Computed values

compound & space group & method & calculated direct band gap [eV] \\
\hline
Ba3P14 & R32 & HSE06 hybrid DFT & 1.71 \\